Ag$_{3}$Y$_{5}$Ca (Amm2, orthorhombic) / DFT-HSE06 (remark: doubtful: it includes the strain energy of another functional's geometry) / energy relative to the composition-weighted average of Ca$_{2}$Ag and Y$_{2}$Ag in their P$\bar{6}$2m forms 34.31 meV/atom
Ag$_{3}$Y$_{4}$Ca$_{2}$ (Amm2, orthorhombic) / DFT-HSE06 (remark: doubtful: it includes the strain energy of another functional's geometry) / energy relative to the composition-weighted average of Ca$_{2}$Ag and Y$_{2}$Ag in their P$\bar{6}$2m forms 71.04 meV/atom